DFT results

B3LYP-D4/C-PCM predicts that the fourth transition state in the aqueous cleavage of the Si-N bond of Si(NHSiH3)F2-NHSiH3 (a cluster model of silicon nitride) by two HF (3 further explicit waters, etchant at 1 mol/L, its parts already together, associative path; at this point: Si-O forms) has an internuclear distance of the scissile Si–N bond to the leaving group of 1.892 angstrom, a magnitude of the unstable-mode frequency of 71 cm^-1, a bond-forming Si–O distance of 3.048 angstrom and an attack angle relative to the bond to the leaving group of 65 deg.